TmAgS2 in Pmc21, #26 by r2SCAN+rVV10 (remark: 4f moments left out) -> net spin moment 0.0 μ_B/atom
Rb2B2Se7 in C2/c, #15 by G₀W₀@r2SCAN -> smallest direct quasiparticle gap from G0W0 on top of r2SCAN 3.62 eV, difference between the direct and fundamental band gaps (G0W0 from r2SCAN) 0.07 eV
Zr2CoIrBi2 in I-42d, #122 by hybrid DFT (HSE06) -> computed minimum direct band gap 1.29 eV
orthorhombic TlF in Pbcm by r2SCAN+rVV10 -> lowest zone-center optical phonon frequency 41 cm^-1, highest zone-centre vibrational frequency including the LO shift 343 cm^-1
Hf3Pt3Sb4 in I-43d, #220 by DFT (r2SCAN) -> net spin moment 0.0 μ_B/atom
ordered MnSe0.8S0.2 in R-3m, #166 by r2SCAN+rVV10 -> ρ 5.42 g/cm3, energy relative to the most stable decomposition products 30 meV/atom, atomization energy per atom 4.05 eV atom⁻¹
TiH2 in P63mc by DFT (PBE) -> ρ 3.74 g/cm3, energy relative to the most stable decomposition products 93 meV/atom, atomization energy per atom 3.67 eV atom⁻¹, electronic DOS g(EF) 0.30 per eV per atom; vs lab value: TiH2 (phase not stated): density = 3.752 g/cm³ (298 K), cohesive energy = 3.59 eV per atom
Ca5P8 in P-1 by r2SCAN+rVV10 -> net spin moment 0.0 μ_B/atom
InHI2 in Immm, #71 by DFT (r2SCAN) -> static dielectric constant ε0 16
Li2PtP2 in P21/c, #14 by DFT (r2SCAN) -> mean atomic volume 15 Å³ per atom
PbThTe in I4/mmm, #139 by PBEsol with the coupling to phonons -> linear specific heat coefficient 2.59 mJ/(mol K²)
La3AgSiSe7 in P63, #173, temperature: 300 by Boltzmann equation in r2SCAN+rVV10 -> lattice thermal conductivity (κxx + κyy + κzz)/3 at 300 K (r2SCAN, BTE) 1.69 W/(m·K), lattice thermal conductivity along the least conductive direction at 300 K (BTE, r2SCAN) 1.33 W/(m·K), lattice thermal conductivity anisotropy ratio κ_max/κ_min at 300 K (BTE, r2SCAN) 1.82, mean relative phonon linewidth at 300 K (dispersion-corrected r2SCAN) 1.4 %, wave-like tunneling fraction of the lattice thermal conductivity at 300 K from r2SCAN with van der Waals corrections 11 %
rhombohedral LaGaO3 in R-3c, temperature: 300, grain: 20 by Boltzmann equation in r2SCAN -> lattice thermal conductivity (κxx + κyy + κzz)/3 at 300 K (r2SCAN, BTE) 3.50 W/(m·K), lattice thermal conductivity along the least conductive direction at 300 K (BTE, r2SCAN) 3.21 W/(m·K), lattice thermal conductivity anisotropy ratio κ_max/κ_min at 300 K (BTE, r2SCAN) 1.28, average phonon broadening relative to mode frequency at 300 K from the BTE with the r2SCAN functional 3.8 %, proportion of κL due to wave-like phonon tunnelling at 300 K (Boltzmann equation, r2SCAN) 15 %, phonon thermal conductivity for 20 nm grains at 300 K calculated with r2SCAN 2.6 W/(m·K)
Ga2GeO5 in C2/m by DFT (r2SCAN) -> enthalpy of formation -2.0 eV atom⁻¹
Hg3SnF6 in C2/m, #12 by DFT (r2SCAN) -> ρ 7.78 g/cm3, energy relative to the most stable decomposition products -22 meV/atom, atomization energy per atom 2.93 eV atom⁻¹
PdBi2 in Fm-3m, #225 by DFT (PBEsol) -> line resistivity at 8 nm linewidth and 300 K (square cross-section, spin-orbit effects included) 34.2 μΩ cm